Within PBEsol (partly with r2SCAN force constants) + T-matrix and Boltzmann transport, a Ca dopant on a C site in 3C-silicon carbide (F-43m, No. 216) (charge +3, 1 unpaired electron, Ca relaxed off the site, no free-carrier scattering) (remark: the same calculation in r2SCAN missed its lab check on dopants that give free carriers; the defect's scattering is probably a little low; leaves out scattering by the defect's spin or reorientation; may not be converged in the phonon mesh; rough, as it's largely extrapolated to long waves; from a small supercell, whose images affect the defect strongly) is found to have a phonon thermal conductivity at room temperature and a defect density of 1 × 10²¹ cm⁻³ of 58.6 W/(m·K).